First-principles data

dehydrated amorphous SiO2 with strained, exposed Si sites and 1.4 free OH/nm², C atom (bonded to H, N and C) of intact adsorbed pyrrole, adsorption density 0.69 nm⁻² by r2SCAN ΔSCF on r2SCAN+rVV10 geometries (remark: not checked against measurements; one small patch, and a learned potential made the glass; the surface is metastable, as it has a lower form; less sure, as electrons probably drifted into a level that the hole pulls down) => core-level C 1s binding-energy shift (relative to C bonded to H, N and C in gaseous pyrrole) 1.94 eV, final-state (screening) part of the C 1s shift (relative to C bonded to H, N and C in gaseous pyrrole) -0.93 eV
pristine Ru(0001), C atom (bonded to H and 2 N, and to Ru of the surface) of intact adsorbed imidazole, adsorption density 0.99 nm⁻² by r2SCAN ΔSCF on r2SCAN+rVV10 geometries (remark: not checked against measurements) => core-level C 1s binding-energy shift (relative to C bonded to H and 2 N in gaseous imidazole, after adding the adsorbate-free surface's work function) -1.03 eV, initial-state part of the C 1s shift (relative to C bonded to H and 2 N in gaseous imidazole, after adding the adsorbate-free surface's work function) 2.32 eV, final-state (screening) part of the C 1s shift (relative to C bonded to H and 2 N in gaseous imidazole, after adding the adsorbate-free surface's work function) -3.35 eV